Calculated properties

We ran rev-vdW-DF2 on Ru(OH)F4* → RuF4* + OH* on Ru(0001) (remark: this method missed its lab check) and found that its activation energy from the adsorbed reactant is 0.39 eV.

We ran rev-vdW-DF2 on BH2OH* → BH2* + OH* on Mo(110) (remark: this method missed its lab check) and found that its activation energy from the adsorbed reactant is 0.72 eV and its E_a,app (from the gas-phase reactant) is -1.46 eV.